DFT results

We ran HSE06 on O-vacancy defect near the interface between GeO2 and Ge(111) (1.4 Å from interface 1 in a-GeO2, coordinated by 2 Ge) (remark: one site in one model; not converged with the cell's size; this method missed its lab check) and found that its effective correlation energy U (negative for negative-U behavior), charge state +1 is -1.38 eV.
We ran r2SCAN on substitutional W on the Si site near the Si3N4 surface covered with SiO2 (interface 2, depth 1.2 Å into a-SiO2, CN(N) = 1, CN(O) = 3) (remark: one site in one model; includes a wider rearrangement of the stack; not converged with the cell's size; the same calculation in HSE06 missed its lab check) and found that its effective correlation energy U (negative for negative-U behavior), charge state -1 is -0.10 eV.